First-principles data

the aqueous cleavage of the Hf-N bond of HfF3-NH2 (a cluster model of the oxidised surface of a nitride of Hf) by OH⁻, 3 further explicit waters, etchant at 1 mol/L, hydrolysis by ωB97M-V/C-PCM//B3LYP-D4 (remark: this method missed its lab check; includes the metal's uptake of water; the metal may hold too few waters) → Gibbs free energy of association of the separated reactants into the reactant complex at 25 °C -248.3 kJ mol⁻¹, Gibbs free energy of activation for Hf–N bond cleavage at 25 °C relative to the separated reactants -196.0 kJ mol⁻¹, Gibbs free energy change from the separated reactants to the product complex at 25 °C -237.5 kJ mol⁻¹
cubic Al₃Sc (No. 221), randomly distributed substitutional Cl on Al sites, 4% of Al sites, equivalent to 2.9 per 100 total lattice sites by DFT-PBEsol → shortest Cl–Cl distance 2.94 Å, shortest Cl–Sc distance 2.58 Å, shortest Cl–Al distance 2.37 Å, shortest Sc–Sc distance 3.90 Å, shortest Sc–Al distance 2.76 Å, shortest Al–Al distance 2.70 Å